Simulation summary

When zinc-blende GeSi is calculated with HSE, the ΔH_f is 0.02 eV atom⁻¹.
We ran r²SCAN on the titanium ruthenium oxide Ti4RuO10 (space group P42/mnm) and found that its ΔH_f is -2.86 eV atom⁻¹.
When Sr16W7PoO40 (space group P1) is calculated with r2SCANh, the ΔH_f is -2.83 eV atom⁻¹.
We ran r²SCAN on Al4AsP3 (space group P63mc) and found that its ΔH_f is -0.71 eV atom⁻¹.
We ran r²SCAN on Ge3K2PS11Sc12 (space group P1) and found that its ΔH_f is -1.84 eV atom⁻¹.
We ran r²SCAN on the barium platinum oxide BaPtO3 (space group Pm-3m) and found that its ΔH_f is -1.52 eV atom⁻¹.
When intermetallic Ir3Sn7 (space group Im-3m) is calculated with r²SCAN, the ΔH_f is -0.25 eV atom⁻¹.
When intermetallic Ni3PbSn (space group Pnma) is calculated with r²SCAN, the ΔH_f is -0.04 eV atom⁻¹.